First-principles data

Task: estimate the r²SCAN result for Nb5Mo [Cmmm].
Answer: volume 17.6 Å³/atom

Task: estimate the PBEsol+D3(BJ) result for Sr4ZnO5 [I4/mmm] (remark: doubtful).
Answer: hole mass (harmonic mean over directions) 1.659 m_e